Computed values

| compound | space group | theory | enthalpy of formation [eV atom⁻¹] |
|---|---|---|---|
| MgK$_2$SiS$_4$ | I$\bar{4}$2m, no. 121 | r2SCAN+rVV10 | -1.4 |
| Ba10Ni5Ta4O30 | R-3m | r2SCAN+U | -2.6 |
| Hf$_4$SiN$_2$ | Cmcm, no. 63 | r2SCAN | -1.4 |
| CaLaN3 | I41md | r2SCAN | -1.0 |